First-principles data

With BEEF-vdW on rev-vdW-DF2 geometries, we obtain for an ordered monolayer of the thiol C11H24S (R-SH → RS* + H*, R = undecyl, H* on a surface anion) on clean (-111) surface of monoclinic HfO2 (2.29 molecules per nm², 1 per cell) (remark: this kind of calculation missed its lab check; such changes were mostly too negative) a work function shift relative to the uncoated surface, from the vacuum potential step in the absence of band bending of -0.73 eV. With rev-vdW-DF2, we obtain for an ordered monolayer of the sulfonic acid C10H5F17O3S (R-SO3H → RSO3* + ½ H2, R = 1H,1H,2H,2H-perfluorodecyl) on clean copper (111) surface (2.6 molecules per nm², 1 per cell) (remark: this kind of calculation missed its lab check; such changes were mostly too negative) a work function change upon coating of -0.28 eV. Calculations on an ordered monolayer of the silanetriol C11H26O4Si (O-H* + R-Si(OH)3 → O-Si(OH)2R* + H2O, R = 11-hydroxyundecyl) on hydroxylated α-Al2O3(0001), with 15.3 bridging OH per nm² (3.41 molecules per nm², 2 per cell) with r2SCAN+rVV10 on rev-vdW-DF2 geometries (remark: this kind of calculation missed its lab check; such changes were mostly too negative; the silanes aren't cross-linked) yield a work function shift relative to the uncoated surface, from the vacuum potential step in the absence of band bending of 1.82 eV. Calculations on an ordered monolayer of the alcohol C18H38O (R-OH → RO* + H*, R = octadecyl, H* on a surface anion) on bare (101)-oriented anatase TiO2 substrate (3.45 molecules per nm², 2 per cell) with rev-vdW-DF2 (remark: this kind of calculation missed its lab check; such changes were mostly too negative; protons moved, so the layer isn't quite the equation's product) yield a work function shift relative to the uncoated surface, from the vacuum potential step in the absence of band bending of -1.72 eV. Calculations on an ordered monolayer of the phosphonic acid C10H6F17O3P (R-PO(OH)2 → RPO3* + H2, R = 1H,1H,2H,2H-perfluorodecyl) on bare Mo(110) (2.86 molecules per nm², 1 per cell) with optB88-vdW on rev-vdW-DF2 geometries (remark: this kind of calculation missed its lab check; such changes were mostly too negative; noisy by about 0.05 eV) yield a work function change upon coating of -0.81 eV. With r2SCAN+rVV10 on rev-vdW-DF2 geometries, we obtain for an ordered monolayer of the phosphonic acid C11H25O3P (R-PO(OH)2 → RPO3H* + ½ H2, R = undecyl) on clean ruthenium (0001) surface (4.54 molecules per nm², 2 per cell) (remark: this kind of calculation missed its lab check; such changes were mostly too negative) a work function change upon coating of -2.58 eV. With rev-vdW-DF2, we obtain for an ordered monolayer of the thiol C11H22S (R-SH → RS* + ½ H2, R = undec-10-enyl) on clean tungsten (110) surface (4.04 molecules per nm², 2 per cell) (remark: this kind of calculation missed its lab check; such changes were mostly too negative) a work function change upon coating of -1.76 eV.